Q: What does PBE0 give for CaThF6 (P-6)?
A: The net spin moment is 0.0 μB/atom.

Task: estimate the r2SCAN+rVV10 result for TaMoTe4 (Pm).
Answer: net spin moment 0.0 μB/atom

Task: estimate the PBE result for RbMnSe2 (I-4m2).
Answer: net spin moment 1.0 μB/atom

Q: What does r2SCAN give for Rh<sub>2</sub>LaAs<sub>2</sub> (P4/nmm, No. 129)?
A: The net spin moment is 0.0 μB/atom.

Task: estimate the r2SCAN result for BeFeHf<sub>2</sub> (Fm-3m, No. 225).
Answer: net spin moment 0.1 μB/atom

Q: What does PBE give for TaNa<sub>3</sub>S<sub>4</sub> (R3c, No. 161)?
A: The net spin moment is 0.0 μB/atom.

Q: What does r2SCAN+U give for MnKCl<sub>3</sub> (Imma, No. 74)?
A: The net spin moment is 0.0 μB/atom.

Q: What does r2SCAN give for FeCo3AlSi (Immm)?
A: The net spin moment is 1.0 μB/atom.

Task: estimate the r2SCAN result for AlNiTiLi (F-43m, No. 216).
Answer: net spin moment 0.0 μB/atom

Q: What does PBE give for NiTi2Te4 (C2/m)?
A: The net spin moment is 0.0 μB/atom.

Q: What does r2SCAN+U+rVV10 give for Co<sub>2</sub>Sr<sub>3</sub>O<sub>5</sub>Br<sub>2</sub> (Imm2, No. 44)?
A: The net spin moment is 0.0 μB/atom.

Q: What does r2SCAN give for MnF<sub>2</sub> (P-31m, No. 162)?
A: The net spin moment is 0.6 μB/atom.